formula & symmetry & system & theory & remark & result \\
\hline
PtNiCu2Al6 & Cm & Ir atom occupying a Pt lattice site, on 1 of 4 sublattice sites & r2SCAN meta-GGA & - & substitutional energy -0.02 eV \\
Na3Ca2TaO6 & Fddd & (001) surface, 4.9 Å film & optB88-vdW & - & ionization potential 3.60 eV \\
RuNiSi & - & slab cut parallel to the (001) plane, thickness ≈ 10 Å, indices referred to the ordered cell & r2SCAN meta-GGA & - & workfunction 4.75 eV \\
CaCu6As2 & P4/mmm & neutral As monovacancy, 36-atom simulation cell & HSEsol & - & near-Fermi-level density of states (DOS, window half-width ≈ 0.4 eV) 0.221 states/eV per atom \\
Ru5Rh3Co4 & P3m1 & Cu substituting for Co (next to 6 Co, 3 Rh and 3 Ru), 25% Cu & LDA (VWN) & - & near-Fermi-level density of states (DOS, window half-width ≈ 0.4 eV) 1.054 states/eV per atom; spin polarization around the Fermi energy -7.11 %; net spin magnetisation per cell 4.33 Bohr magnetons; max. atomic spin moment m_s 1.656 Bohr magnetons \\
Sr2Bi3 & Immm & - & DFT-LDA & - & near-Fermi-level density of states (DOS, window half-width ≈ 0.2 eV) 0.486 states/eV per atom \\
(100)-oriented Zr2InAl surface & I-4m2 & 6.2 Å slab & HSE06 hybrid DFT & doubtful: it includes the strain energy of another functional's geometry & γ_surf 1.75 J m-2 \\
Y4Cu2ZnGa & R-3m & - & r2SCAN meta-GGA & - & lattice constant a 4.979 angstrom; length of lattice vector c 24.46 angstrom \\
CaLaSe2 & I41/amd & (001) surface, 17.8 Å film & r2SCAN meta-GGA & doubtful & workfunction 2.19 eV \\
Ir4P3N5 & P1 & - & SevenNet-l3i5 (machine-learned potential) & - & VRH shear modulus G 47.19 GPa; Hill-averaged Young's modulus 128.7 GPa; max. Γ phonon freq. (computed cell) 927.9 cm⁻¹; ΔE_mix vs. P21/c IrN2 and P21/c IrP2 139.2 meV per atom; Poisson's ratio from the Hill-averaged bulk and shear moduli 0.364; polycrystalline P-wave velocity 4.560 km/s \\
Sr2CaIn2As4 & P-1 & - & DD-RSH-CAM+SOC & - & calculated width of the largest electronic gap close to E_F 0.704 eV; calculated electronic gap between occupied and empty levels 0.704 eV \\
HfNbTi3C5 & R3m & Ta atom occupying a Ti lattice site (site 3 of 3), on 1 of 12 sublattice sites & r2SCAN meta-GGA & - & near-Fermi-level density of states (DOS, window half-width ≈ 0.4 eV) 0.223 states/eV per atom \\
(11-20)-oriented Ta2WMoP4 surface & P-6m2 & 8.1 Å slab & mBEEF & - & near-Fermi-level density of states (DOS, window half-width ≈ 0.2 eV) 0.817 states/eV per atom \\
(110)-oriented Ga2GeSe surface & I-42d & 8.1 Å slab & HSE06 hybrid DFT & - & ionization potential 5.17 eV \\
TiWCo8Al2 & P3m1 & neutral Co monovacancy (site 1 of 4), 36-atom simulation cell & DFT (PBEsol) & - & near-Fermi-level density of states (DOS, window half-width ≈ 0.4 eV) 1.273 states/eV per atom; spin polarization around the Fermi energy -11.65 %; net spin magnetisation per cell 8.977 Bohr magnetons; max. atomic spin moment m_s 1.082 Bohr magnetons \\
Cu2In2TeS3 & C2 & - & HSE06 hybrid DFT & - & ΔE_f -0.55 eV per atom \\
Hf2Ru & P4/mmm & - & r2SCAN+SOC & - & calculated VBM–CBM gap 0.00 eV \\
Sr4GaBi & C2/c & In substituting for Bi, 1 in 4 & r2SCAN+SOC & doubtful: it includes the strain energy of another functional's geometry & substitutional energy 1.33 eV \\
(110)-oriented Mg4TiPt5 surface & P4/mmm & 4.1 Å slab & r2SCAN meta-GGA & - & workfunction 4.14 eV \\
HgTlCl & - & slab cut parallel to the (100) plane, thickness ≈ 9 Å, indices referred to the ordered cell & r2SCAN meta-GGA & - & calculated direct band gap 2.568 eV \\
Hf5S2Se6Te2 & P3m1 & P atom occupying a Te lattice site (site 1 of 2), on 1 of 6 sublattice sites & r2SCAN+D3(BJ) & - & lattice constant a 3.749 angstrom; length of lattice vector c 31.33 angstrom; ⟨d⟩ from the doped site to its 3 NNs 2.559 angstrom; volume change per atom -0.979 % \\
(11-20)-oriented Rb3OI surface & P63/mmc & 7.7 Å slab & HSEsol+SOC & - & calculated direct band gap 2.058 eV \\
Hf5ZrC4N2 & P3m1 & neutral C on the N site (site 1 of 2), 48-atom simulation cell & DFT (PBEsol) & - & near-Fermi-level density of states (DOS, window half-width ≈ 0.4 eV) 0.183 states/eV per atom \\
TaNb3W3Mo & R3m & neutral Nb monovacancy (next to 3 Mo, 6 Nb, 1 Ta and 4 W), 32-atom simulation cell & r2SCAN+SOC & - & near-Fermi-level density of states (DOS, window half-width ≈ 0.4 eV) 0.748 states/eV per atom \\